{"compound": "amorphous 2:1:2 indium-gallium-zinc oxide", "system": "In atom (bonded to 5 O; 4.00 Å from the defect) at an O vacancy (charge +2; the missing O was bonded to 1 In, 1 Ga and 2 Zn; nearest metals Ga at 2.1 Å, Zn at 2.4 Å, In at 2.6 Å, Zn at 2.8 Å and In at 3.1 Å)", "method": "HSE06 on r2SCAN geometries", "remark": "such values missed their lab check, which had only other elements; a learned potential made the glass; includes a lasting rearrangement of the glass", "¹¹⁵In nuclear quadrupole coupling constant (C_Q) [MHz]": 197}
{"compound": "non-crystalline In-Zn oxide of metal composition In:Zn = 1:3", "system": "In atom (with a share of the trapped electrons; neighbours O at 2.12, 2.15, 2.17 and 2.33 Å; nearest metal In at 2.86 Å; 2.04 Å from the defect) at an O vacancy (charge 0; the missing O was bonded to 3 In and 1 Zn; nearest metals In at 1.8 Å, In at 2.0 Å, Zn at 2.5 Å, In at 2.7 Å and In at 3.5 Å)", "method": "HSE06 on r2SCAN geometries", "remark": "such values missed their lab check, which had only other elements; a learned potential made the glass; it may ionize in a larger cell", "¹¹⁵In nuclear quadrupole coupling constant (C_Q) [MHz]": -270, "ηQ": 0.74}
{"compound": "non-crystalline In-Zn oxide of metal composition In:Zn = 5:1", "system": "In atom (bonded to 5 O; 3.47 Å from the defect) at an O vacancy holding two H (charge 0; as two H on metals; the missing O was bonded to 3 In; nearest metals In at 1.8 Å, In at 2.3 Å, In at 2.4 Å, In at 3.1 Å and In at 3.3 Å)", "method": "r²SCAN", "remark": "such values missed their lab check, which had only other elements; a learned potential made the glass", "¹¹⁵In nuclear quadrupole coupling constant (C_Q) [MHz]": -132, "ηQ": 0.63}
{"compound": "amorphous InGaZnO4", "system": "In atom (neighbours O at 2.09, 2.15, 2.18, 2.20, 2.23 and 2.30 Å; nearest metal Ga at 3.01 Å; 2.77 Å from the defect) at interstitial H (charge +1; as a hydroxyl; nearest metals Ga at 2.5 Å, Ga at 2.5 Å, In at 2.8 Å, In at 2.8 Å and Ga at 3.2 Å)", "method": "r²SCAN", "remark": "such values missed their lab check, which had only other elements; a learned potential made the glass; includes a lasting rearrangement of the glass; the sign means little, as η is near 1", "¹¹⁵In nuclear quadrupole coupling constant (C_Q) [MHz]": -112, "ηQ": 0.97}
{"compound": "non-crystalline In-Zn oxide of metal composition In:Zn = 2:1", "system": "In atom (neighbours O at 2.05, 2.09, 2.18, 2.29 and 2.34 Å; nearest metal In at 3.20 Å; 2.47 Å from the defect) at an O vacancy (charge +2; the missing O was bonded to 4 In and 1 Zn; nearest metals In at 2.3 Å, In at 2.3 Å, Zn at 2.4 Å, In at 2.4 Å and In at 2.5 Å)", "method": "LAK on r2SCAN geometries", "remark": "such values missed their lab check, which had only other elements; a learned potential made the glass", "¹¹⁵In nuclear quadrupole coupling constant (C_Q) [MHz]": -292, "ηQ": 0.66}
{"compound": "amorphous In-Zn oxide (In:Zn = 1:2)", "system": "In atom (bonded to 5 O; 2.67 Å from the defect) at interstitial H (charge -1; as a hydroxyl; nearest metals Zn at 2.7 Å, In at 2.7 Å, Zn at 2.8 Å, Zn at 3.1 Å and Zn at 3.1 Å)", "method": "HSE06 on r2SCAN geometries", "remark": "such values missed their lab check, which had only other elements; a learned potential made the glass; it may ionize in a larger cell; metals trap two of the electrons, and in HSE06 such forms are almost never as stable as charge +1; includes a lasting rearrangement of the glass", "¹¹⁵In nuclear quadrupole coupling constant (C_Q) [MHz]": 376}
{"compound": "amorphous In-Ga-Zn oxide (In:Ga:Zn = 3:1:1)", "system": "In atom (with a share of the trapped electrons; neighbours O at 2.03, 2.26 and 2.30 Å; nearest metal Ga at 2.66 Å; 1.45 Å from the defect) at an O vacancy (charge 0; the missing O was bonded to 2 In and 1 Ga; nearest metals In at 1.4 Å, Ga at 1.8 Å, In at 2.9 Å, In at 3.3 Å and Zn at 3.5 Å)", "method": "HSE06 on r2SCAN geometries", "remark": "such values missed their lab check, which had only other elements; a learned potential made the glass; includes a lasting rearrangement of the glass", "¹¹⁵In nuclear quadrupole coupling constant (C_Q) [MHz]": -554, "ηQ": 0.41}
{"compound": "non-crystalline In-Ga oxide of metal composition In:Ga = 3:1", "system": "In atom (bonded to 6 O; 3.58 Å from the defect) at an O vacancy holding one H (charge -1; as H on metal; the missing O was bonded to 3 In and 1 Ga; nearest metals Ga at 1.7 Å, In at 1.9 Å, In at 2.4 Å, In at 2.5 Å and In at 3.6 Å)", "method": "r²SCAN", "remark": "such values missed their lab check, which had only other elements; a learned potential made the glass; it may ionize in a larger cell; metals trap two of the electrons, and in HSE06 such forms are almost never as stable as charge +1", "¹¹⁵In nuclear quadrupole coupling constant (C_Q) [MHz]": -146, "ηQ": 0.72}
{"compound": "amorphous In-Ga oxide (In:Ga = 1:5)", "system": "In atom (neighbours O at 2.04, 2.09, 2.13, 2.13 and 2.39 Å; nearest metal Ga at 3.12 Å; 2.67 Å from the defect) at an O vacancy (charge +2; the missing O was bonded to 1 In and 2 Ga; nearest metals Ga at 2.5 Å, In at 2.7 Å, In at 3.4 Å, Ga at 3.6 Å and Ga at 3.7 Å)", "method": "LAK on r2SCAN geometries", "remark": "such values missed their lab check, which had only other elements; a learned potential made the glass; includes a lasting rearrangement of the glass", "¹¹⁵In nuclear quadrupole coupling constant (C_Q) [MHz]": -239, "ηQ": 0.59}
{"compound": "non-crystalline In-Zn oxide of metal composition In:Zn = 1:5", "system": "In atom (bonded to 5 O; 3.95 Å from the defect) at an O vacancy (charge 0; the missing O was bonded to 1 In and 3 Zn; nearest metals Zn at 1.5 Å, Zn at 2.0 Å, Zn at 2.4 Å, In at 2.5 Å and Zn at 3.1 Å)", "method": "r²SCAN", "remark": "such values missed their lab check, which had only other elements; a learned potential made the glass", "¹¹⁵In nuclear quadrupole coupling constant (C_Q) [MHz]": -143, "ηQ": 0.79}
{"compound": "amorphous In-Ga-Zn oxide (In:Ga:Zn = 2:3:1)", "system": "In atom (bonded to 5 O at 2.00 to 2.35 Å), defect-free, quenched sample 4", "method": "HSE06 on r2SCAN geometries", "remark": "such values missed their lab check, which had only other elements; a learned potential made the glass", "¹¹⁵In nuclear quadrupole coupling constant (C_Q) [MHz]": -312}
{"compound": "amorphous In-Ga-Zn oxide (In:Ga:Zn = 3:2:1)", "system": "In atom (bonded to 6 O; to 5 O without the defect; 2.52 Å from the defect) at interstitial H (charge +1; as a hydroxyl; nearest metals In at 2.5 Å, Zn at 2.5 Å, Zn at 2.8 Å, In at 2.9 Å and In at 3.0 Å)", "method": "HSE06 on r2SCAN geometries", "remark": "such values missed their lab check, which had only other elements; a learned potential made the glass", "¹¹⁵In nuclear quadrupole coupling constant (C_Q) [MHz]": 183}
{"compound": "amorphous 4:1:1 indium-gallium-zinc oxide", "system": "In atom (bonded to 5 O at 2.00 to 2.33 Å), defect-free, quenched sample 6", "method": "r²SCAN", "remark": "such values missed their lab check, which had only other elements; a learned potential made the glass", "¹¹⁵In nuclear quadrupole coupling constant (C_Q) [MHz]": 269, "ηQ": 0.33}
{"compound": "In2O3 in the amorphous phase", "system": "In atom (neighbours O at 2.08, 2.08, 2.12, 2.18 and 2.18 Å; nearest metal In at 3.24 Å; 2.55 Å from the defect) at interstitial H (charge +1; as a hydroxyl; nearest metals In at 2.5 Å, In at 2.6 Å, In at 2.7 Å, In at 2.8 Å and In at 3.0 Å)", "method": "HSE06 on r2SCAN geometries", "remark": "such values missed their lab check, which had only other elements; a learned potential made the glass", "¹¹⁵In nuclear quadrupole coupling constant (C_Q) [MHz]": -211, "ηQ": 0.80}
{"compound": "amorphous 2:1:1 indium-gallium-zinc oxide", "system": "In atom (bonded to 7 O; 3.49 Å from the defect) at an O vacancy with one H 2.2 Å away (charge -1; as H on metal; the missing O was bonded to 1 In and 2 Ga; the metals nearest to the vacant site are Ga at 1.0 Å, Ga at 1.8 Å, In at 2.7 Å, In at 3.0 Å and Zn at 3.4 Å)", "method": "r²SCAN", "remark": "such values missed their lab check, which had only other elements; a learned potential made the glass; metals trap two of the electrons, and in HSE06 such forms are almost never as stable as charge +1; the sign means little, as η is near 1", "¹¹⁵In nuclear quadrupole coupling constant (C_Q) [MHz]": -220, "ηQ": 0.91}
{"compound": "amorphous In-Ga-Zn oxide (In:Ga:Zn = 5:1:3)", "system": "In atom (bonded to 5 O; 2.78 Å from the defect) at an O vacancy (charge +2; the missing O was bonded to 3 In and 1 Zn; nearest metals Zn at 2.1 Å, In at 2.5 Å, In at 2.6 Å, In at 2.8 Å and Zn at 3.1 Å)", "method": "LAK on r2SCAN geometries", "remark": "such values missed their lab check, which had only other elements; a learned potential made the glass; includes a lasting rearrangement of the glass", "¹¹⁵In nuclear quadrupole coupling constant (C_Q) [MHz]": -132}
{"compound": "amorphous In-Ga-Zn oxide (In:Ga:Zn = 1:2:1)", "system": "In atom (bonded to 5 O; 2.97 Å from the defect) at interstitial H (charge +1; as a hydroxyl; nearest metals In at 2.6 Å, Zn at 2.7 Å, In at 2.8 Å, Zn at 2.9 Å and In at 3.0 Å)", "method": "LAK on r2SCAN geometries", "remark": "such values missed their lab check, which had only other elements; a learned potential made the glass; the sign means little, as η is near 1", "¹¹⁵In nuclear quadrupole coupling constant (C_Q) [MHz]": -260}
{"compound": "amorphous In-Ga oxide (In:Ga = 2:1)", "system": "In atom (bonded to 6 O at 2.07 to 2.32 Å), defect-free, quenched sample 7", "method": "HSE06 on r2SCAN geometries", "remark": "such values missed their lab check, which had only other elements; a learned potential made the glass", "¹¹⁵In nuclear quadrupole coupling constant (C_Q) [MHz]": 234}
{"compound": "amorphous In-Ga-Zn oxide (In:Ga:Zn = 10:1:1)", "system": "In atom (bonded to 6 O at 2.10 to 2.37 Å), defect-free, quenched sample 6", "method": "HSE06 on r2SCAN geometries", "remark": "such values missed their lab check, which had only other elements; a learned potential made the glass", "¹¹⁵In nuclear quadrupole coupling constant (C_Q) [MHz]": -194}
{"compound": "non-crystalline In-Ga oxide of metal composition In:Ga = 1:2", "system": "In atom (bonded to 6 O at 2.08 to 2.33 Å), defect-free, quenched sample 3", "method": "r²SCAN", "remark": "such values missed their lab check, which had only other elements; a learned potential made the glass; the sign means little, as η is near 1", "¹¹⁵In nuclear quadrupole coupling constant (C_Q) [MHz]": 247, "ηQ": 0.99}
{"compound": "amorphous In-Ga oxide (In:Ga = 1:1)", "system": "In atom (bonded to 5 O; to 6 O without the defect; 2.51 Å from the defect) at an O vacancy (charge +2; the missing O was bonded to 2 In and 2 Ga; nearest metals Ga at 2.0 Å, Ga at 2.1 Å, In at 2.4 Å, In at 2.5 Å and Ga at 3.2 Å)", "method": "LAK on r2SCAN geometries", "remark": "such values missed their lab check, which had only other elements; a learned potential made the glass", "¹¹⁵In nuclear quadrupole coupling constant (C_Q) [MHz]": 150}
{"compound": "amorphous In-Ga-Zn oxide (In:Ga:Zn = 2:1:3)", "system": "In atom (bonded to 5 O; 3.37 Å from the defect) at interstitial H (charge -1; as a hydroxyl; nearest metals Zn at 2.5 Å, Zn at 2.5 Å, In at 2.7 Å, Ga at 2.7 Å and Zn at 3.2 Å)", "method": "LAK on r2SCAN geometries", "remark": "such values missed their lab check, which had only other elements; a learned potential made the glass; it may ionize in a larger cell; metals trap two of the electrons, and in HSE06 such forms are almost never as stable as charge +1", "¹¹⁵In nuclear quadrupole coupling constant (C_Q) [MHz]": 209}
{"compound": "amorphous 5:1:6 indium-gallium-zinc oxide", "system": "In atom (bonded to 4 O; to 5 O without the defect; 2.32 Å from the defect) at an O vacancy with one H 2.7 Å away (charge -1; as H on metal; the missing O was bonded to 1 In, 1 Ga and 1 Zn; the metals nearest to the vacant site are Ga at 1.6 Å, Zn at 1.7 Å, In at 2.3 Å, Zn at 3.2 Å and Zn at 3.7 Å)", "method": "HSE06 on r2SCAN geometries", "remark": "such values missed their lab check, which had only other elements; a learned potential made the glass; it may ionize in a larger cell; metals trap two of the electrons, and in HSE06 such forms are almost never as stable as charge +1", "¹¹⁵In nuclear quadrupole coupling constant (C_Q) [MHz]": -321}